According to PET-OMat-S (machine-learned potential), Al4In2NP5 (space group Cm) (+1.5% uniaxial deformation along [100]) has a V/N of 20.8 Å³ per atom.